| formula | space group | case | theory | ionization energy [eV] | measured |
|---|---|---|---|---|---|
| AlBN2(11-20) | R3m, rhombohedral | 8.6 Å film | DFT-PBEsol | 5.11 | - |
| BP | - | (110) film, about 10 Å thick, with As for the outermost P | LAK | 5.49 | - |
| magnesium titanium trioxide (MgTiO3) | - | 2D slab | DFT-HSE06 | 6.17 | - |
| beryllium dichloride (BeCl2) | P-3m1, trigonal | 2D slab, 2 layers | DFT (LDA) | 7.77 | - |
| ordered SnS1.5Se0.5 | P21/m, monoclinic | 2D slab, 1 layer | r2SCAN+D3(BJ) | 6.55 | - |
| ordered AlAs0.5Sb0.5(100) | P-4m2, tetragonal | 19.1 Å film | DFT-PBE | 4.87 | - |
| ScN | - | (001) film, about 9 Å thick | HSEsol | 4.12 | - |
| wurtzite gallium monoarsenide(11-20) | - | 4.1 Å film | HSE06@PBE | 5.89 | GaAs (F-43m): ionisation energy 5.47 eV (vacuum-cleaved surface) |